First-principles data

| Compound | Symmetry | Method | Electron band mass [m_0] |
|---|---|---|---|
| YLuH₄S₄Cl₂ | Pm | r2SCAN+rVV10 | 0.71 |